Simulation summary

crystal  space group  case  theory  remark  change in the relaxed work of separation per Mo atom (its segregation energy from the crystal to the new surface, negative if it embrittles) [eV]  relative change in the relaxed work of separation (from the pure crystal's) [%]  relaxed work of separation (both faces together) [J/m²]
CoSi2  Fm-3m  cleavage through a sheet of Mo on Co sites in the (111) plane, fluorite-type structure, 2.05 Mo per nm² or 1 per 4 primitive cells of the plane, neutral cell, cut between atomic planes 1.53 Å apart, with Si outermost on both sides  PBEsol on rescaled r2SCAN geometries  not checked against measurements  -0.82  -7.8  3.15